When Cu4Al (P213) (+1% biaxial strain in the (001) plane) is calculated with GGA-PBEsol, the mean in-plane stress σ_∥ (positive = tensile) is 1.578 GPa.
We ran r²SCAN on CaInF6 (#225) ((001) biaxial strain, ε = +1.5%) and found that its mean in-plane stress σ_∥ (positive = tensile) is 1.923 GPa.